{"compound": "chlorinated monoclinic HfO2(-111), with 2.3 terminal Cl and 6.9 bridging Cl per nm²", "system": "recoil ejection of HfCl3 from the surface, kick along the outward normal to the group HfCl3 as a whole with ligands that it shared with its neighbours, which has 4 Hf-O and 5 Cl-Hf bonds to the surface and whose Hf lies 2.16 Å below the highest atom, 1.31 nm² cell at 0 K, one trajectory after a recoil of 17.21 eV", "method": "r2SCAN molecular dynamics", "remark": "may be off, as the trajectory didn't conserve energy well", "normal translational energy of HfCl3 at t = 160.53 fs [eV]": 2.67, "normal translational energy of HfCl3 at t = 199.53 fs [eV]": 2.29, "normal translational energy of HfCl3 at t = 238.53 fs [eV]": 2.15, "normal translational energy of HfCl3 at t = 280.53 fs [eV]": 1.90, "normal translational energy of HfCl3 at t = 325.53 fs [eV]": 1.77, "normal translational energy of HfCl3 at t = 370.52 fs [eV]": 1.92}